Calculated properties

HSE06@PBE predicts that a neutral V_Se center (site 5 of 5) in ordered MoSe1.25S0.75 (Cm) (simulation box of 24 atoms) has a computed largest gap near E_F of 0.617 eV and a computed HOMO-LUMO energy gap ΔE_HL of 0.617 eV.

GGA-PBE predicts that a sheet of GeP has a computed largest gap near E_F of 1.761 eV and a computed HOMO-LUMO energy gap ΔE_HL of 1.761 eV.

DFT-LDA predicts that a C_N center (site 4 of 8) in ordered Ga0.375Al0.625N (Cm) (6.25% C-doped) has a computed largest gap near E_F of 2.872 eV and a computed HOMO-LUMO energy gap ΔE_HL of 0.000 eV.

DFT-LDA predicts that Ga2AlP2As (Imm2) has a computed largest gap near E_F of 1.224 eV and a computed HOMO-LUMO energy gap ΔE_HL of 1.224 eV.